Simulation summary

hexagonal Mn4AlSnC2 (P-6m2, #187) | SevenNet-0 (machine-learned potential) (remark: not the ground state; without LO-TO splitting) | highest-frequency Γ mode without LO–TO splitting 511 cm^-1
tetragonal CoPtNi2 (I-4m2, #119) | EAM (force field) | C44 97.01 GPa | Poisson's ratio νH in the Hill approximation 0.358 | polycrystalline longitudinal sound velocity 4.630 km/s | polycrystalline shear wave velocity 2.175 km/s | Debye characteristic temperature from elastic data 321.9 K
orthorhombic NaCdAs (Pnma, #62), (010) surface, d_slab = 8.9 Å | HSE06 (remark: doubtful: it includes the strain energy of another functional's geometry) | γ_surf 0.49 J/m²
rhombohedral PtAgCu2 (R-3m, #166) | BEEF-vdW | theoretical VBM–CBM gap 0.00 eV
tetragonal Ti4CO (I41md, #109), (110) surface, d_slab = 7.4 Å | HISS | average DOS within approximately ±0.2 eV of the Fermi level 0.508 states/eV per atom
wolframite-type NiMoO4 (P2/c), Zn substituting for Ni, 1 in 4 | r²SCAN (remark: not the ground state) | net spin magnetisation per cell 6 Bohr magnetons | maximum spin magnetic moment on a single atom 1.652 Bohr magnetons
cubic Ta3Ru (Fm-3m, #225), (110) surface, d_slab = 9.0 Å | PBEsol | theoretical VBM–CBM gap 0.00 eV
CaBiO2Cl (P21/m), (010) surface, 8.2 Å film | PBEsol+D3(BJ) | conduction band minimum below the vacuum level 2.68 eV
monoclinic Sn4Ge3Si5 (Pm, #6), magnesium replacing tin (next to 2 Si and 2 Sn), substituted fraction x = 1/8 | r²SCAN (remark: doubtful) | substitutional energy 0.50 eV
monoclinic BaPdO3 (C2/m, #12), (100) surface, d_slab = 9.7 Å | HISS | theoretical minimum direct energy gap 4.413 eV
rhombohedral V3FeGaSe8 (R3m, #160), neutral antisite iron on the vanadium sublattice, pure-element reservoirs, 26-atom supercell | OFR2 (remark: doubtful: it includes the strain energy of another functional's geometry) | E_form 2.22 eV
monoclinic K4AuCuAsP (Cm, #8) | AM05+U | ΔE_mix vs. C2/m K4AuCuAs2 and C2/m K4AuCuP2 0.262 meV/atom
CsLiPbSe2, (001)-oriented film, around 10 Å in thickness, indices relative to the ordered structure's axes, outermost Cs exchanged for K | r²SCAN | conduction band minimum below the vacuum level 2.63 eV
monoclinic ordered CsI0.5Br1.5 (Cm, #8) | PBEsol (remark: doubtful: the cell and its end members may not have kept one structure) | ΔE_mix vs. C2/m CsBr2 and C2/m CsI2 -29.69 meV/atom
WMo2Se3Te3, freestanding sheet | HSE06 | lattice parameter a 3.396 angstrom | lattice constant b 17.58 angstrom | vertical height h between the lowest and highest atoms 3.782 angstrom
Cu2ZnSnS4 (I-4), Sc substituting for Sn, 1 in 4 | r2SCAN+rVV10 | substitutional energy -3.10 eV